crystal	system	theory	remark	result
amorphous Ga-Zn-O with Ga:Zn = 1:5	nearest metal to an H on metal at an O vacancy holding one H (charge +1)	HSE06 ΔSCF on r2SCAN geometries	not checked against measurements; a learned potential made the glass; without the cell's charged background, about 0.2 eV higher per unit of positive charge; some sites include a lasting rearrangement of the glass	Zn 2p binding energy minus its mean value in the defect-free film (averaged over 4 Zn sites) 0.33 eV; Zn 2p binding energy minus its mean value in the defect-free film (minimum over 4 Zn sites) 0.00 eV; Eb(Zn 2p, highest of 4 Zn sites) − Eb(Zn 2p, defect-free film mean) 0.71 eV
InGaZnO4 in the amorphous state	Zn atom (neighbours O at 1.90, 1.93, 1.98 and 2.03 Å; nearest metal Ga at 2.99 Å; 2.45 Å from the defect) at interstitial H (charge +1; as a hydroxyl; nearest metals Ga at 2.3 Å, Zn at 2.5 Å, Zn at 2.5 Å, In at 2.6 Å and Zn at 2.7 Å)	r2SCAN ΔSCF	not checked against measurements; a learned potential made the glass; without the cell's charged background, about 0.2 eV higher per unit of positive charge	Zn 2p XPS binding energy shift vs. the mean over Zn atoms in the defect-free film 0.04 eV
wurtzite ZnO	substitutional vanadium on the Zn site, charge +3, atom: Zn with 4 O at 1.92 to 2.23 Å, 3.3 Å from the defect	r2SCAN ΔSCF	such values missed their lab check, which had only other elements	Zn 2p core-level shift relative to the perfect crystal 1.51 eV; initial-state contribution to the Zn 2p core-level shift relative to the perfect crystal 1.59 eV; screening contribution to the Zn 2p binding-energy shift with respect to the pristine crystal -0.08 eV
amorphous In-Zn-O with In:Zn = 1:3	Zn atom (neighbours O at 1.94, 1.94, 2.00 and 2.14 Å; nearest metal Zn at 2.90 Å; 3.81 Å from the defect) at interstitial H (charge +1; as a hydroxyl; nearest metals Zn at 2.3 Å, Zn at 2.4 Å, Zn at 2.4 Å, Zn at 2.6 Å and Zn at 2.6 Å)	HSE06 ΔSCF on r2SCAN geometries	not checked against measurements; a learned potential made the glass; without the cell's charged background, about 0.2 eV higher per unit of positive charge	Zn 2p XPS binding energy shift vs. the mean over Zn atoms in the defect-free film 0.32 eV
a-In–Ga–Zn–O with cation ratio In:Ga:Zn = 3:1:2	Zn atom (neighbours O at 2.05, 2.11, 2.18, 2.23 and 2.26 Å; H at 1.80 Å; nearest metal Zn at 2.86 Å; 1.77 Å from the defect) at an O vacancy holding one H (charge +1; as H on metal; the missing O was bonded to 2 In and 2 Zn; nearest metals Zn at 1.8 Å, In at 2.1 Å, In at 2.5 Å, Zn at 2.6 Å and In at 3.1 Å)	HSE06 ΔSCF on r2SCAN geometries	not checked against measurements; a learned potential made the glass; without the cell's charged background, about 0.2 eV higher per unit of positive charge	Zn 2p XPS binding energy shift vs. the mean over Zn atoms in the defect-free film 0.29 eV
a-In–Ga–Zn–O with cation ratio In:Ga:Zn = 5:1:3	Zn atom (neighbours O at 1.95, 1.95, 1.95 and 2.05 Å; nearest metal In at 2.92 Å), quenched structure 1, no defects	HSE06 ΔSCF on r2SCAN geometries	not checked against measurements; a learned potential made the glass	Zn 2p XPS binding energy shift vs. the mean over Zn atoms in the defect-free film 0.18 eV
a-In–Ga–Zn–O with cation ratio In:Ga:Zn = 1:3:6	Zn atom (with a share of the trapped electrons; neighbours O at 1.99, 2.13 and 2.22 Å; nearest metal Zn at 2.51 Å; 2.69 Å from the defect) at interstitial H (charge -1; as a hydroxyl; nearest metals Zn at 2.5 Å, Zn at 2.6 Å, Zn at 2.7 Å, Ga at 2.8 Å and Ga at 2.8 Å)	r2SCAN ΔSCF	not checked against measurements; a learned potential made the glass; metals trap two of the electrons, and in HSE06 such forms are almost never as stable as charge +1; without the cell's charged background, about 0.2 eV higher per unit of positive charge	Zn 2p XPS binding energy shift vs. the mean over Zn atoms in the defect-free film 0.42 eV
amorphous In-Ga-Zn oxide (In:Ga:Zn = 1:1:2)	Zn atom (neighbours O at 1.85, 1.90 and 1.92 Å; nearest metal Zn at 2.72 Å; 1.73 Å from the defect) at an O vacancy (charge +2; the missing O was bonded to 2 In and 2 Zn; nearest metals Zn at 1.7 Å, In at 2.6 Å, Ga at 3.0 Å, Zn at 3.1 Å and Zn at 3.2 Å)	r2SCAN ΔSCF	not checked against measurements; a learned potential made the glass; includes a lasting rearrangement of the glass; without the cell's charged background, about 0.2 eV higher per unit of positive charge	Zn 2p XPS binding energy shift vs. the mean over Zn atoms in the defect-free film 0.89 eV
a-In–Ga–Zn–O with cation ratio In:Ga:Zn = 5:1:6	Zn atom (neighbours O at 1.94, 1.95, 1.97 and 2.23 Å; nearest metal Zn at 3.03 Å; 2.9 Å from the defect) at interstitial H (charge +1; as a hydroxyl; nearest metals Zn at 2.6 Å, Zn at 2.6 Å, In at 2.6 Å, Zn at 2.8 Å and Zn at 2.8 Å)	HSE06 ΔSCF on r2SCAN geometries	not checked against measurements; a learned potential made the glass; includes a lasting rearrangement of the glass; without the cell's charged background, about 0.2 eV higher per unit of positive charge	Zn 2p XPS binding energy shift vs. the mean over Zn atoms in the defect-free film 0.13 eV
a-In–Ga–Zn–O with cation ratio In:Ga:Zn = 1:1:4	Zn atom (with a share of the trapped electrons; neighbours O at 1.92, 1.98 and 2.05 Å; nearest metal In at 2.58 Å; 2.47 Å from the defect) at interstitial H (charge -1; as a hydroxyl; nearest metals Zn at 2.4 Å, Zn at 2.5 Å, Ga at 2.5 Å, Ga at 2.8 Å and In at 3.2 Å)	r2SCAN ΔSCF	not checked against measurements; a learned potential made the glass; it may ionize in a larger cell; metals trap two of the electrons, and in HSE06 such forms are almost never as stable as charge +1; includes a lasting rearrangement of the glass; without the cell's charged background, about 0.2 eV higher per unit of positive charge	Zn 2p XPS binding energy shift vs. the mean over Zn atoms in the defect-free film -0.18 eV
a-In–Ga–Zn–O with cation ratio In:Ga:Zn = 4:2:3	nearest metal to an H on metal at interstitial H (charge -1)	LAK ΔSCF on r2SCAN geometries	not checked against measurements; a learned potential made the glass; without the cell's charged background, about 0.2 eV higher per unit of positive charge; some sites include a lasting rearrangement of the glass; most sites probably have a lower form	Zn 2p binding energy minus its mean value in the defect-free film (minimum over 7 Zn sites) -0.39 eV; Eb(Zn 2p, highest of 7 Zn sites) − Eb(Zn 2p, defect-free film mean) 0.15 eV; chemical shift of the Zn 2p binding energy with respect to its average in the defect-free film, averaged over the 4 Zn atoms bound to 3 O and 1 H 0.09 eV; chemical shift of the Zn 2p binding energy with respect to its average in the defect-free film, averaged over the 3 Zn atoms bound to 4 O and 1 H -0.22 eV
amorphous SiO2 on amorphous InGaZnO4	Zn atom (bonded to 4 O at 1.93 to 2.06 Å; 5.5 Å into the amorphous InGaZnO4 from the interface) in a stack	PBEsol ΔSCF on HSE06 geometries	atoms' shifts narrowly missed their lab check; one small model of the interface	zinc 2p binding energy minus its average over the interior of the amorphous InGaZnO4 layer -0.11 eV; Zn 2p BE shift due to initial-state effects, relative to the average BE inside the a-InGaZnO4 layer -0.06 eV; final-state (relaxation) component of the Zn 2p chemical shift referenced to the mean peak position inside the amorphous InGaZnO4 -0.05 eV